{"compound": "Rb", "space_group": "I4/mmm", "method": "HISS", "density of states N(E) averaged over approximately EF ± 0.2 eV [states/eV per atom]": 0.805, "⟨vF⟩ [10⁵ m/s]": 8.393}
{"compound": "lanthanum antimonide (LaSb)", "space_group": "P4/mmm", "system": "(110)-oriented surface, 17.5 Å film", "method": "hybrid DFT (HSE06)", "remark": "doubtful", "density of states N(E) averaged over approximately EF ± 0.2 eV [states/eV per atom]": 0.297}
{"compound": "LaScNiP2 (10-10)", "space_group": "P63mc", "system": "6.9 Å film", "method": "r²SCAN+rVV10", "density of states N(E) averaged over approximately EF ± 0.2 eV [states/eV per atom]": 0.549}
{"compound": "BaCrS2 (100)", "space_group": "P4/nmm", "system": "6.8 Å film", "method": "DFT-PBEsol", "density of states N(E) averaged over approximately EF ± 0.2 eV [states/eV per atom]": 0.297, "spin polarisation of the electronic states near the Fermi level [%]": 99.23, "maximum site-projected spin moment [μB]": 3.373}